We ran r2SCAN+rVV10 on a Zn atom (in C2H5Zn; bonded to C, and to Ge of the surface) of reacted ZnEt2 (split into C2H5Zn (on Ge) and C2H5 (on Si)) on Si₀.₅Ge₀.₅(100)-(2×1) slab whose dimer atoms each carry one H (at a coverage of 0.82/nm²) (remark: one random arrangement of the alloy; other products may be lower) and found that its d_Zn-C is 1.94 Å, its r(Zn_ads–Ge_surf) is 2.36 Å and its vertical offset Δz from the highest non-H atom of the pre-adsorption surface is 2.4 Å.